compound; space group; case; method; remark; formation energy per atom [eV atom⁻¹]
Ba3MnSb2O9; C2/c; -; PBE+U; -; -2.6
CsNa2Fe2F7; I4/mmm; -; PBE+U; -; -2.8
KSn2AsBr2; P-6m2; -; DFT (PBEsol); -; -0.8
SrFe2PbO6; P4/mmm; -; AM05; doubtful: it includes the strain energy of another functional's geometry; -1.7
NaSrNbBiO6; F-43m; -; DFT (PBEsol); -; -2.1
NbW2; P-3m1; -; DFT (PBEsol); -; 0.4
ordered Mo0.2W0.8Ge0.6Si1.4; Cm; -; DFT (PBEsol); -; -0.3
MoCrSb4; P2/m; -; revTPSS; doubtful: it includes the strain energy of another functional's geometry; 0.1
Ti3Ru2Al3; Pmm2; -; DFT (PBE); -; -0.5
ReRu; P3m1; -; DFT (PBEsol); -; -0.1
YGaO3; R-3; R-3 configuration, 43% heteroatomic pairs; DFT (r2SCAN); -; -2.8
HfGeO4; Cmmm; -; DFT (PBE); doubtful: it includes the strain energy of another functional's geometry; -2.4
Gd3Co3Ga; Cmcm; -; PBE+U; -; -0.3
ordered MgSn0.5Ge0.5O3; R3; -; DFT (PBE); -; -2.1
ordered TiSi0.5Ge0.5; Pmmm; -; DFT (PBEsol); -; -0.6
Pt3S2Se4; P3m1; -; r2SCAN+D3(BJ)-ATM; doubtful: it relaxed to a cell whose proportions differ from the given one's by over 8%; -0.5
ScCu2AlO4; P312; -; DFT (PBEsol); -; -2.3
Pb2NiVO6; C2/m; -; PBE+U; -; -1.7
ordered Cd0.5Hg0.5Te; P3m1; -; DFT (PBEsol); -; -0.2
TlCrW2O8; P-3m1; -; PBE+U; -; -2.0
Cd2AsI; R3m; -; PBE+D3(BJ); -; -0.3
TaPtS4; P2/m; -; PBE+D3(BJ); -; -0.7
Sn2Ge3Pb3; Pm; -; DFT (PBE); -; 0.2
WTi2VO8; C2/m; -; PW91; doubtful: it includes the strain energy of another functional's geometry; -2.7